crystal  symmetry  functional  result  observed
NdBi2O4I  P4/mmm  DFT-r2SCAN  electronic permittivity 6.05; ionic permittivity 24.1; refractive index 2.46; birefringence 0.223; reflectance below the gap 0.178; electronic polarisability 23.1 Å³ per formula unit  -
EuAl2Se4  Cccm  r2SCAN+rVV10 and HSE06  electronic permittivity 5.34; ionic permittivity 3.56; refractive index 2.31; birefringence 0.127; reflectance below the gap 0.157; electronic polarisability 25.6 Å³ per formula unit  -
RbBe₂(BO₃)F₂  R3̄c  DFT-HSE06  electronic permittivity 2.13; refractive index 1.46; birefringence 0.073; reflectance below the gap 0.035; electronic polarisability 7.34 Å³ per formula unit  RbBe2(BO3)F2 (R32): size of the birefringence = 0.073 (at 694.3 nm)
alpha-Cs₂MoO₄  -  DFT-HSE06  electronic permittivity 2.67; refractive index 1.63; birefringence 0.013; reflectance below the gap 0.058; electronic polarisability 13.8 Å³ per formula unit  -